Calculated properties

HISS predicts that a threefold-coordinated Si with two O and one Ge neighbours near the SiO₂/Ge(001) interface (1.1 Å into the amorphous SiO2 from interface 2, total charge 0, reaction: Si• + HCl → Si-Cl + H) (remark: one path at one site in one model; the products have a lower arrangement; not checked against measurements) has a final-state energy relative to the isolated neutral dangling bond and gas-phase HCl of 0.64 eV. RPBE gives a Si DB backed by three Si atoms near the Si(001)/Al₂O₃ interface (0.5 Å into the Si from interface 2, the lower (001) face of Si against Al2O3, total charge 0, reaction: among the atoms of Si• + HCl, a step that breaks O-H) (remark: one path at one site in one model; the path dips below its end; not checked against measurements) a final-state energy relative to the isolated neutral dangling bond and gas-phase HCl of 1.17 eV.